## CaLaRhGa (Amm2)
DFT (r2SCAN) results
principal component of the electric field gradient at the calcium site: 1.39 ×10²¹ V/m²
Ca-site field-gradient asymmetry parameter: 0.05
absolute value of eQV_zz/h at the calcium nucleus: 1.37 MHz
highest NQR transition frequency for Ca: 0.293 MHz
principal component of the electric field gradient at the lanthanum site: 7.91 ×10²¹ V/m²
La-site field-gradient asymmetry parameter: 0.13

## Pt3Si (I4/mcm)
DFT (r2SCAN) results
principal component of the electric field gradient at the silicon site: -3.46 ×10²¹ V/m²
Si-site field-gradient asymmetry parameter: 0.00

## B2CrW (I41md)
DFT (r2SCAN) results
principal component of the electric field gradient at the tungsten site: -5.41 ×10²¹ V/m²
W-site field-gradient asymmetry parameter: 0.43
principal component of the electric field gradient at the chromium site: 1.06 ×10²¹ V/m²
Cr-site field-gradient asymmetry parameter: 0.15
absolute value of eQV_zz/h at the chromium nucleus: 3.85 MHz
highest NQR transition frequency for Cr: 1.93 MHz

## AlTe (C2/m)
r2SCAN+rVV10 results
principal component of the electric field gradient at the aluminum site: -3.45 ×10²¹ V/m²
Al-site field-gradient asymmetry parameter: 0.03
absolute value of eQV_zz/h at the aluminum nucleus: 12.2 MHz
highest NQR transition frequency for Al: 3.66 MHz
principal component of the electric field gradient at the tellurium site: 6.24 ×10²¹ V/m²
Te-site field-gradient asymmetry parameter: 0.99

## Cl2F2Sn (P-1)
r2SCAN+rVV10 results
principal component of the electric field gradient at the tin site: 12.3 ×10²¹ V/m²
Sn-site field-gradient asymmetry parameter: 0.96

## F8KPu2 (C2/m)
r2SCAN+U results
principal component of the electric field gradient at the potassium site: 0.67 ×10²¹ V/m²
K-site field-gradient asymmetry parameter: 0.28
absolute value of eQV_zz/h at the potassium nucleus: 0.976 MHz
highest NQR transition frequency for K: 0.495 MHz

## La2MgNi3P4 (P-4m2)
DFT (r2SCAN) results
principal component of the electric field gradient at the lanthanum site: -1.96 ×10²¹ V/m²
La-site field-gradient asymmetry parameter: 0.88
absolute value of eQV_zz/h at the lanthanum nucleus: 9.76 MHz
highest NQR transition frequency for La: 1.92 MHz
principal component of the electric field gradient at the magnesium site: 0.08 ×10²¹ V/m²
Mg-site field-gradient asymmetry parameter: 0.00

## GeI8Na6 (Fm-3m)
r2SCAN+rVV10 results
principal component of the electric field gradient at the sodium site: 0.081 ×10²¹ V/m²
Na-site field-gradient asymmetry parameter: 0.62
absolute value of eQV_zz/h at the sodium nucleus: 0.204 MHz
highest NQR transition frequency for Na: 0.108 MHz
principal component of the electric field gradient at the germanium site: 0.00 ×10²¹ V/m²

## Fe8HfMg3 (R3m)
DFT (r2SCAN) results
principal component of the electric field gradient at the hafnium site: -0.87 ×10²¹ V/m²
Hf-site field-gradient asymmetry parameter: 0.00
absolute value of eQV_zz/h at the hafnium nucleus: 71.0 MHz
highest NQR transition frequency for Hf: 15.2 MHz

## Cr2O16P5 (P2/c)
r2SCAN+U results
principal component of the electric field gradient at the chromium site: -3.17 ×10²¹ V/m²
Cr-site field-gradient asymmetry parameter: 0.68
absolute value of eQV_zz/h at the chromium nucleus: 11.5 MHz
highest NQR transition frequency for Cr: 6.18 MHz

## InMg3Pt2 (Cmmm)
DFT (r2SCAN) results
principal component of the electric field gradient at the indium site: -6.56 ×10²¹ V/m²
In-site field-gradient asymmetry parameter: 0.20
absolute value of eQV_zz/h at the indium nucleus: 122 MHz
highest NQR transition frequency for In: 20.3 MHz

## O12Re2Sr4Zn (R-3m)
DFT (r2SCAN) results
principal component of the electric field gradient at the zinc site: 0.165 ×10²¹ V/m²
Zn-site field-gradient asymmetry parameter: 0.00
absolute value of eQV_zz/h at the zinc nucleus: 0.485 MHz
highest NQR transition frequency for Zn: 0.146 MHz
principal component of the electric field gradient at the rhenium site: 4.34 ×10²¹ V/m²
Re-site field-gradient asymmetry parameter: 0.00

## CoNa2O3 (C2/m)
r2SCAN+U results
principal component of the electric field gradient at the cobalt site: -14.7 ×10²¹ V/m²
Co-site field-gradient asymmetry parameter: 0.20
absolute value of eQV_zz/h at the cobalt nucleus: 150 MHz
highest NQR transition frequency for Co: 31.9 MHz

## LaMg6Y5 (Cmmm)
DFT (r2SCAN) results
principal component of the electric field gradient at the lanthanum site: -0.26 ×10²¹ V/m²
La-site field-gradient asymmetry parameter: 0.38
absolute value of eQV_zz/h at the lanthanum nucleus: 1.31 MHz
highest NQR transition frequency for La: 0.277 MHz

## Al2NbV8 (C2/m)
DFT (r2SCAN) results
principal component of the electric field gradient at the niobium site: -6.33 ×10²¹ V/m²
Nb-site field-gradient asymmetry parameter: 0.14
absolute value of eQV_zz/h at the niobium nucleus: 49.0 MHz
highest NQR transition frequency for Nb: 8.15 MHz
principal component of the electric field gradient at the aluminum site: -1.33 ×10²¹ V/m²
Al-site field-gradient asymmetry parameter: 0.29

## Ta2CSb2 (R-3m)
r2SCAN+rVV10 results
principal component of the electric field gradient at the tantalum site: -1.71 ×10²¹ V/m²
Ta-site field-gradient asymmetry parameter: 0.00
absolute value of eQV_zz/h at the tantalum nucleus: 131 MHz
highest NQR transition frequency for Ta: 28.1 MHz
principal component of the electric field gradient at the carbon site: 0.00 ×10²¹ V/m²
principal component of the electric field gradient at the antimony site: -33.1 ×10²¹ V/m²